| Compound | Space group | Case | Theory | Remark | m_e* [m_0] |
|---|---|---|---|---|---|
| trigonal In2PAs | #156 | - | DFT (PBE) | doubtful: the gap is so narrow that the bands may be inverted | 0.02 |
| tetragonal Sr2ZrSnO6 | #87 | - | PBE+SOC | - | 0.52 |
| rhombohedral ZnBi2SnO6 | #146 | - | r2SCAN meta-GGA | - | 0.98 |
| rhombohedral Zn2HfSnO6 | #146 | - | DFT (PBE) | - | 0.28 |
| wurtzite BN | - | -1.6% (11-20) biaxial strain | GLLB-SC | - | 0.42 |
| monoclinic MgZnSiO4 | #12 | [010] axis strained by -3%, remaining dimensions unchanged | r2SCAN meta-GGA | - | 0.39 |
| monoclinic ZrHfO4 | #4 | - | r2SCAN meta-GGA | - | 1.45 |
| hexagonal TiSiO4 | #186 | using the SnSiO4 cell parameters | DFT (PBEsol) | - | 3.08 |
| trigonal Al2AsSb | #156 | - | r2SCAN meta-GGA | - | 0.14 |
| monoclinic Sn2Ge2SSe3 | #6 | +0.75% [001]/[100] shear strain | rVV10 | - | 0.33 |
| anatase-type ZrO2 | - | (110) in-plane biaxial strain of -3%, no out-of-plane cell relaxation | DFT-LDA | - | 0.53 |
| ZnSiO3 | Imm2 | +1.2% uniaxial strain along [100] | DFT (PBEsol) | - | 0.32 |
| trigonal ScInAl2N4 | #156 | - | DFT-LDA | - | 0.30 |
| CdMnTe2 | Cm | +3% uniaxial strain along [100], other dimensions held | DFT (PBE) | - | 0.13 |
| monoclinic InGa3Se4 | #8 | -1.6% (100) biaxial strain | r2SCAN+D3(BJ) | doubtful | 0.34 |
| Ga3Al2N5 | I-4m2 | - | WC | - | 0.21 |
| monoclinic HfZr2TiO8 | #6 | ε_[100] = +2.4%, uniaxial | PBE+U | - | 1.12 |
| PbSrTi2O6 | P4mm | on the lattice of BaSrTi2O6 | DFT (PBEsol) | doubtful | 0.72 |
| CdZnF4 | - | ultrathin sheet, ε = +3.6% along the shortest lattice translation, zero transverse strain | DFT (PBEsol) | - | 0.55 |
| orthorhombic Mo3WS8 | #25 | - | rev-vdW-DF2 | doubtful | 0.70 |
| orthorhombic AlPb2TaO6 | #38 | - | DFT (PBE) | doubtful | 0.49 |
| SnSSe | - | ultrathin sheet, ε = +2.4% along the shortest lattice translation, zero transverse strain | r2SCAN meta-GGA | - | 0.35 |
| InS | - | ultrathin sheet | PW91 | - | 0.43 |
| rhombohedral In8TeSSe6 | #160 | -3% (0001) biaxial strain | PBEsol+D3(BJ) | - | 0.10 |
| Hf2ZrS6 | - | ultrathin sheet | GLLB-SC | doubtful | 0.48 |
| monoclinic Ag2PbO2 | #15 | -1.5% (001) biaxial strain | DFT (PBE) | - | 0.54 |
| monoclinic InGaAl2Se6 | #8 | - | DFT (PBE) | - | 0.23 |
| trigonal Mo2SeTe3 | #156 | +0.75% (0001) biaxial strain | PBE+D3(BJ) | - | 0.48 |
| monoclinic HfZrTi2O8 | #3 | ε_[010] = +0.5%, uniaxial | r2SCAN meta-GGA | - | 2.30 |
| tetragonal SrCaTi2O6 | #121 | +1.5% [100]/[001] shear strain | r2SCAN+D3(BJ) | - | 0.82 |
| trigonal AlBN2 | #156 | - | PBEsol+D3(BJ) | - | 0.49 |
| trigonal Cd2ZnSeTe2 | #156 | - | DFT (PBEsol) | doubtful: the gap is so narrow that the bands may be inverted | 0.06 |